{"compound": "orthorhombic ordered TaAs0.5P0.5", "space_group": "Imm2, #44", "system": "(010) slab, thickness t = 5.1 Å", "method": "PBE", "density of states within about 0.2 eV of the Fermi level [states/eV per atom]": 0.810}